Computed values

Task: estimate the PBEsol on rescaled r2SCAN geometries result for an isolated 2.95 nm thick (110) slab of RuAl (Pm$\bar{3}$m, No. 221) (14 atomic layers, with 7.9 H atoms/nm² adsorbed in an ordered layer on the top face) (remark: this method missed its lab check on elements' work functions).
Answer: average work function of the top and bottom surfaces 4.91 eV

Q: What does r2SCAN give for an isolated 2.96 nm thick (110) slab of IrAl (Pm$\bar{3}$m, No. 221) (14 atomic layers) (remark: this method missed its lab check on elements' work functions)?
A: The Φ is 5.11 eV.

Task: estimate the rev-vdW-DF2 result for an adlayer of acac on Mo(110) (1.12 nm² cell, acac: acetylacetonate).
Answer: work function at a coverage of 3.6 per nm² 3.20 eV and average net Bader charge on each adsorbate at 3.6 nm^-2 -1.63 e

Q: What does rev-vdW-DF2 give for an adlayer of Cp on Ni/Si-terminated NiSi(010) (axes b < a < c) (1.73 nm² cell)?
A: The work function at a coverage of 0.6 per nm² is 4.53 eV, the average net Bader charge on each adsorbate at 0.6 nm^-2 is -1.72 e, the work function at a coverage of 1.2 per nm² is 4.19 eV, the average net Bader charge on each adsorbate at 1.2 nm^-2 is -1.75 e, the work function at a coverage of 1.7 per nm² is 3.86 eV and the average net Bader charge on each adsorbate at 1.7 nm^-2 is -1.65 e.

Q: What does RPBE on rescaled r2SCAN geometries give for an isolated 4 nm thick (110) slab of RhAl (Pm$\bar{3}$m, No. 221) (19 atomic layers) (remark: this method missed its lab check on elements' work functions)?
A: The Φ is 4.75 eV.

Task: estimate the r2SCAN+rVV10 result for initially bare Cu(100), after adsorbing 11.8 I per nm² (1.01 nm² cell) (remark: a rebuilt layer, which a real surface needn't reach; this method missed its lab check on level shifts).
Answer: electron work function 5.84 eV and Δφ vs. the unmodified surface 1.25 eV

Q: What does r2SCAN+rVV10 give for pseudomorphic Ir/V(110) (3 monolayers) (remark: the slab's magnetism may be an artefact)?
A: The electron work function is 5.62 eV, the min. distance, first deposited layer to substrate vanadium atoms is 2.55 Å, the net Bader charge per atom of the first layer is -0.48 e, the magnitude of the topmost atomic layer's Hirshfeld magnetic moment per atom (spin only) is 0.12 Bohr magnetons and the d-band center of the top layer relative to the Fermi level is -2.37 eV.

Q: What does r2SCAN give for an isolated 1.1 nm thick (111) slab of Rh (Fm$\bar{3}$m, No. 225) (5 atomic layers, with 8 N atoms/nm² adsorbed in an ordered layer on the top face) (remark: this method missed its lab check on elements' work functions; magnetic here, unlike the bulk, perhaps spuriously; the adsorbed layer is unstable against desorbing as molecules)?
A: The average work function of the top and bottom surfaces is 5.60 eV.

Task: estimate the r2SCAN+rVV10 result for a full inhibitor layer of butyltrihydroxysilane (bound by Si(nBu)(OH)3 → SiC4H11O3* + ½ H2) on clean (0001) facet of Ru (1.57 nm² cell, 5.1 molecules per nm²) (remark: some protons have moved).
Answer: workfunction 3.32 eV

Q: What does r2SCAN+rVV10 give for pseudomorphic Pt/Au(100) (2 monolayers)?
A: The electron work function is 5.80 eV, the min. distance, first deposited layer to substrate gold atoms is 2.84 Å, the net Bader charge per atom of the first layer is 0.03 e, the magnitude of the topmost atomic layer's Hirshfeld magnetic moment per atom (spin only) is 0.44 Bohr magnetons and the d-band center of the top layer relative to the Fermi level is -2.16 eV.

Task: estimate the RPBE on rescaled PBEsol geometries result for an isolated 1.76 nm thick (100) slab of Pt (Fm$\bar{3}$m, No. 225) (9 atomic layers) (remark: this method missed its lab check on elements' work functions).
Answer: Φ 5.50 eV

Q: What does r2SCAN+rVV10 give for a full inhibitor layer of diethyl sulfide (bound by Et2S → C2H5S* + C2H5*) on clean (100) surface of TiN (1.78 nm² cell, 2.2 molecules per nm²)?
A: The workfunction is 3.95 eV.

Q: What does r2SCAN+rVV10 give for pseudomorphic tantalum on a bare TaC (100) surface (3 monolayers)?
A: The electron work function is 4.09 eV, the min. distance, first deposited layer to substrate carbon atoms is 2.15 Å, the net Bader charge per atom of the first layer is 0.42 e, the magnitude of the topmost atomic layer's Hirshfeld magnetic moment per atom (spin only) is 0.00 Bohr magnetons and the d-band center of the top layer relative to the Fermi level is 0.78 eV.

Task: estimate the r2SCAN on rescaled PBEsol geometries result for a freestanding NW (wire axis ∥ [110], D = 0.93 nm) of CoAl (Pm$\bar{3}$m, No. 221) (24 atoms per repeat, as Al12Co12) (remark: this method missed its lab check on elements' work functions).
Answer: Φ 4.14 eV

Task: estimate the rev-vdW-DF2 result for an adlayer of CO on W(110) (1.14 nm² cell).
Answer: work function at a coverage of 7.0 per nm² 6.15 eV, average net Bader charge on each adsorbate at 7.0 nm^-2 -0.61 e, work function at a coverage of 8.8 per nm² 6.44 eV, average net Bader charge on each adsorbate at 8.8 nm^-2 -0.46 e, work function at a coverage of 10.5 per nm² 6.69 eV and average net Bader charge on each adsorbate at 10.5 nm^-2 -0.40 e

Task: estimate the r2SCAN result for an isolated 1.77 nm thick (110) slab of Ir (Fm$\bar{3}$m, No. 225) (13 atomic layers) (remark: this method missed its lab check on elements' work functions).
Answer: Φ 4.93 eV

Q: What does r2SCAN give for a freestanding NW (wire axis ∥ [2$\bar{1}$$\bar{1}$0], D = 0.92 nm) of TaN (P$\bar{6}$m2, No. 187) (18 atoms per repeat, as Ta9N9) (remark: this method missed its lab check on elements' work functions; magnetic here, unlike the bulk, perhaps spuriously)?
A: The Φ is 4.51 eV.

Task: estimate the r2SCAN result for a freestanding NW (wire axis ∥ [001], D = 1.03 nm) of WSi$_2$ (I4/mmm, No. 139) (48 atoms per repeat, as W16Si32) (remark: this method missed its lab check on elements' work functions).
Answer: Φ 4.51 eV

Q: What does rev-vdW-DF2 give for an adlayer of SiCl on the Si termination of NiSi$_2$(111) (1.15 nm² cell) (remark: the surface itself rearranges)?
A: The work function at a coverage of 6.9 per nm² is 5.29 eV, the average net Bader charge on each adsorbate at 6.9 nm^-2 is 0.08 e, the work function at a coverage of 7.8 per nm² is 5.26 eV and the average net Bader charge on each adsorbate at 7.8 nm^-2 is 0.05 e.

Task: estimate the r2SCAN+rVV10 result for pseudomorphic Pd/Au(111) (3 monolayers).
Answer: electron work function 5.08 eV, min. distance, first deposited layer to substrate gold atoms 2.80 Å, net Bader charge per atom of the first layer 0.02 e, magnitude of the topmost atomic layer's Hirshfeld magnetic moment per atom (spin only) 0.42 Bohr magnetons and d-band center of the top layer relative to the Fermi level -1.72 eV

Q: What does r2SCAN+rVV10 give for initially clean Al(111) after adsorption of 7.3 S atoms per nm² (0.83 nm² cell) (remark: a rebuilt layer, which a real surface needn't reach; this method missed its lab check on level shifts)?
A: The electron work function is 4.92 eV and the Δφ vs. the unmodified surface is 0.73 eV.

Q: What does rev-vdW-DF2 give for an adlayer of Cp on Ni-terminated δ-Ni2Si(100) (axes b < a < c) (1.57 nm² cell)?
A: The work function at a coverage of 0.6 per nm² is 4.49 eV, the average net Bader charge on each adsorbate at 0.6 nm^-2 is -0.29 e, the work function at a coverage of 1.3 per nm² is 4.33 eV, the average net Bader charge on each adsorbate at 1.3 nm^-2 is -0.28 e, the work function at a coverage of 1.9 per nm² is 4.12 eV and the average net Bader charge on each adsorbate at 1.9 nm^-2 is -0.30 e.

Q: What does rev-vdW-DF2 give for adsorbed CO on the Hf/N-terminated (100) surface of HfN (1.03 nm² cell)?
A: The work function at a coverage of 11.7 per nm² is 5.60 eV, the average net Bader charge on each adsorbate at 11.7 nm^-2 is -0.33 e, the work function at a coverage of 13.6 per nm² is 6.01 eV, the average net Bader charge on each adsorbate at 13.6 nm^-2 is -0.37 e, the work function at a coverage of 14.6 per nm² is 6.08 eV and the average net Bader charge on each adsorbate at 14.6 nm^-2 is -0.36 e.

Task: estimate the rev-vdW-DF2 result for an adlayer of Cp on Al-terminated γ-TiAl(110) (1.83 nm² cell).
Answer: work function at a coverage of 2.2 per nm² 4.26 eV, average net Bader charge on each adsorbate at 2.2 nm^-2 -0.76 e, work function at a coverage of 2.7 per nm² 4.31 eV, average net Bader charge on each adsorbate at 2.7 nm^-2 -0.74 e, work function at a coverage of 3.3 per nm² 4.29 eV and average net Bader charge on each adsorbate at 3.3 nm^-2 -0.74 e